First-principles data

Task: estimate the r²SCAN's bands fitted to HSE06's (with spin-orbit coupling) result for RhGeTe (Pbca).
Answer: band gap of the bands used, in HSE06 with spin-orbit coupling 0.64 eV

Q: What does vdW-DF3-opt2 give for SiTe2 (P63/mmc)?
A: The magnetic moment is 0.00 μB/atom.

Q: What does r²SCAN give for monoclinic AlIn$_{2}$Ag$_{3}$O$_{6}$ (C2/m, No. 12)?
A: The magnetic moment is 0.00 μB/atom.

Q: What does r²SCAN+U give for CsCu2VO4 (I-42d)?
A: The volume is 19.2 Å³/atom.